Simulation summary

formula, symmetry, case, functional, remark, result
SrMg2Te3, P-3m1, -, PET-OMat-S (machine-learned potential), -, elastic stiffness coefficient c44 26.76 GPa; VRH Poisson's ratio 0.253; longitudinal wave velocity of the polycrystalline aggregate 3.920 km s⁻¹; isotropic aggregate V_S 2.252 km s⁻¹; Debye temperature from elastic constants 239.2 K
MoRh8, I4/mmm, -, MS-PBEl, doubtful: it includes the strain energy of another functional's geometry, heat of formation -0.13 eV/atom
CaPbTl2Se2I2, R3m, -, r²SCAN+rVV10, -, "theoretical density 6.462 g cm⁻³; mean nearest-neighbor separation 3.089 angstrom; a 4.380 angstrom; unit-cell edge length c 49.54 angstrom; ⟨d_NN⟩ (I site, 3-fold coordination) 3.281 angstrom"
ScV2B6, P6/mmm, "P6/mmm ordering, 42% unlike pairs", HSEsol, doubtful: it includes the strain energy of another functional's geometry, relative energy taking the P6/mmm atomic ordering with 50% unlike-species pairs as zero -18.24 meV atom⁻¹